formula  space group  system  method  remark  result
Au$_{3}$Sn$_{2}$Bi  P2$_{1}$/m, no. 11  (100)-oriented surface, 14.4 Å slab  HSE  doubtful: it includes the strain energy of another functional's geometry  γ$_{surf}$ 0.39 J/m²
HfVS$_{2}$Se$_{2}$  Cm, no. 8  free-standing 2D crystal, 2-layer-thick film  HSE06+D3(BJ)  -  DOS within ~0.2 eV of E$_{F}$ 0.144 states/eV per atom; spin polarization near the Fermi level 41.36 %; largest local spin magnetic moment μ$_{spin}$ 1.457 μB
Sc$_{2}$PbZrO$_{6}$  Pmn2$_{1}$, no. 31  -  DD-r²SCANH+SOC  -  calculated widest DOS gap near the Fermi level E$_{F}$ 4.553 eV; calculated electronic gap between occupied and empty levels 4.553 eV
BaZrNb2O8  P-3m1  (10-10) surface, 5.1 Å film  GGA-PBEsol  -  IP 6.34 eV
ScIn2Hf4N7  C2/m  -  HSE12  -  DOS within ~0.4 eV of E$_{F}$ 0.115 states/eV per atom
WReTe$_{4}$  P$\bar{1}$, no. 2  -  r²SCAN+D3(BJ)  -  lattice parameter a 7.054 Å; b-axis length 7.125 Å; c-axis length 7.450 Å; crystal density 9.393 g/cm^3; mean nearest-neighbor separation 2.691 Å; avg. interlayer spacing 7.068 Å
Ba$_{2}$CaPd$_{3}$O$_{6}$  Fmmm, no. 69  strontium-on-barium substitution ($\mathrm{Sr_{Ba}}$) (8-fold site), dopant: Sr, 12.5%  HSE  -  lattice parameter a 8.745 Å; b-axis length 11.43 Å; c-axis length 14.97 Å; average of the 8 shortest interatomic distances from the doping site 2.735 Å; lattice volume change on a per-atom basis -1.073 %
Sb$_{2}$TeSe$_{4}$  C2/m, no. 12  -  HSE06+D3(BJ)  -  atomic volume 29.0 Å³ per atom
La$_{3}$Pt$_{2}$CuIn$_{3}$  P$\bar{6}$2m, no. 189  (10$\bar{1}$0)-oriented surface, 20.0 Å slab  HISS  -  WF 2.77 eV
WFeCo2  P4/mmm  Mn substituting for Fe, 1 in 8  GGA-PBEsol  -  DOS within ~0.4 eV of E$_{F}$ 0.970 states/eV per atom; spin polarization near the Fermi level -3.67 %; total magnetization of the cell 1.821 μB; largest local spin magnetic moment μ$_{spin}$ 1.135 μB
Ca$_{6}$ZnGa  I4/mmm, no. 139  -  r²SCAN  -  lattice parameter a 5.296 Å; c-axis length 18.97 Å; crystal density 2.344 g/cm^3; mean nearest-neighbor separation 3.314 Å; separation of the closest pair of atoms 3.170 Å
Ag2TlAsS4  I222  (010) surface, 10.2 Å film  GGA-PBEsol  -  EA 4.45 eV